Computed values

AlSb(BO3)2 (space group R-3, no. 148) by rev-vdW-DF2 => net spin moment 0.0 Bohr magnetons per atom